elemental silicon-I, Ru in an interstitial position, charge 0, spin 1, about Td symmetry, nucleus: Si with 4 Si at 2.35 to 2.36 Å, 4.52 Å from the atom with the most spin, mean of 12 alike / r²SCAN on HSE06 geometries / net unpaired spin inside the atomic Voronoi polyhedron 0.015 electrons